Relaxed structures from a DFT study of the aqueous oxidation of the Si-Si bond of SiF3-SiH3 (a cluster model of silicon) by ClO⁻; 3 further explicit waters, multistep oxidation

They can include metastable forms and fragments. Learned potentials proposed many of the starting structures.

The reactants' complex (1 Cl, 3 F, 9 H, 4 O and 2 Si atoms, charge -1, singlet), relaxed in B3LYP-D4 in a continuum of water:
19
pbc="F F F"
F -1.316 -0.131 -2.955
Si -0.089 -0.152 -1.9
F 1.124 -0.461 -2.948
F -0.17 -1.568 -1.137
Si 0.409 1.86 -0.862
O -1.569 -0.546 2.006
Cl -2.499 -1.95 2.263
O 2.311 -0.436 -0.071
O 0.94 -1.255 2.139
O -2.021 0.297 -0.399
H -0.564 2.872 -1.35
H 0.297 1.742 0.607
H 1.771 2.31 -1.241
H 2.955 0.231 0.208
H 1.845 -0.701 0.762
H 1.277 -0.9 2.974
H -0.034 -0.979 2.105
H -2.792 -0.176 -0.746
H -1.876 -0.06 0.544

The products' complex (1 Cl, 3 F, 9 H, 4 O and 2 Si atoms, charge -1, singlet), relaxed in B3LYP-D4 in a continuum of water:
19
pbc="F F F"
F -0.865 0.116 -2.651
Si 0.478 0.173 -1.732
F 1.756 -0.785 -2.043
F 1.117 1.387 -2.697
Si 0.882 2.589 0.125
O -0.228 -1.271 -0.837
Cl -1.141 -1.119 3.2
O 1.092 -2.022 1.26
O 0.468 1.065 -0.36
O -2.466 -0.877 0.416
H 0.087 3.602 -0.61
H 2.327 2.832 -0.099
H 0.582 2.676 1.573
H 0.342 -1.616 -0.067
H 0.423 -1.782 1.954
H -1.141 -1.105 -0.419
H 1.209 -2.982 1.34
H -2.12 -0.905 1.348
H -2.802 0.026 0.299

An intermediate (1 Cl, 3 F, 9 H, 4 O and 2 Si atoms, charge -1, singlet), relaxed in B3LYP-D4 in a continuum of water:
19
pbc="F F F"
F -2.509 1.335 -0.138
Si -1.208 0.526 -0.901
F -1.732 1.07 -2.368
F 0.098 -0.306 -1.753
Si -1.855 -1.574 -0.077
O -0.464 2.079 2.387
Cl -0.63 0.508 3.029
O 2.291 -1.534 -0.736
O -0.119 1.533 -0.121
O 2.576 1.151 -0.159
H -0.702 -2.254 0.579
H -2.284 -2.461 -1.199
H -2.972 -1.54 0.905
H 2.036 -2.08 0.024
H 0.854 1.362 -0.224
H 2.632 0.17 -0.254
H 2.892 1.339 0.738
H 1.441 -1.232 -1.122
H -0.347 1.909 1.391

An intermediate (1 Cl, 3 F, 9 H, 4 O and 2 Si atoms, charge -1, singlet), relaxed in B3LYP-D4 in a continuum of water:
19
pbc="F F F"
F -0.428 -0.53 -2.969
Si -0.017 1.016 -2.56
F -1.165 1.843 -3.39
F 1.278 1.232 -3.542
Si 0.204 1.497 -0.134
O 0.5 1.704 1.699
Cl -0.523 2.827 2.492
O 0.723 -2.429 0.852
O -1.438 -2.347 -0.891
O 0.308 -0.717 2.965
H 0.442 2.932 -0.438
H 1.329 0.524 -0.055
H -1.211 1.076 0.044
H 0.575 -1.817 1.616
H 1.488 -2.057 0.387
H -1.151 -1.781 -1.626
H -0.668 -2.359 -0.275
H -0.606 -0.793 3.277
H 0.361 0.179 2.548

An intermediate (1 Cl, 3 F, 9 H, 4 O and 2 Si atoms, charge -1, singlet), relaxed in B3LYP-D4 in a continuum of water:
19
pbc="F F F"
F 1.448 0.315 -0.691
Si 0.221 -0.844 -0.483
F 1.41 -1.919 0.139
F -0.936 0.38 -0.778
Si -1.478 -2.535 -0.272
O 0.247 -1.471 -2.132
Cl 1.258 -0.802 -3.414
O -0.346 2.258 1.797
O 0.042 -0.288 1.376
O 1.119 2.994 -0.383
H -1.982 -2.672 1.133
H -2.701 -2.278 -1.094
H -1.027 -3.91 -0.647
H 0.071 2.581 2.611
H 0.17 2.663 1.054
H 0.776 -0.591 1.935
H 0.58 3.371 -1.095
H 1.235 2.049 -0.623
H -0.104 0.699 1.565
